Calculated properties

P₂OSe₂ (P4/nmm) | LDA (remark: without LO-TO splitting) | top optical phonon 470 cm⁻¹
YSc₂InN₄ (R3̄m), -3.6% uniaxial strain along [0001] | PBEsol (remark: without LO-TO splitting) | top optical phonon 617 cm⁻¹
Hg₂SSe (P4̄m2) | PBEsol (remark: without LO-TO splitting) | top optical phonon 227 cm⁻¹
cubic perovskite potassium zinc fluoride, +2% uniaxial strain along [001], other dimensions held | PBEsol (remark: without LO-TO splitting) | top optical phonon 417 cm⁻¹ [observed: unstrained KZnF3 (cubic perovskite, Pm-3m): highest zone-centre phonon = 440 cm⁻¹ (highest of three infrared-active f1u modes, infrared absorption)]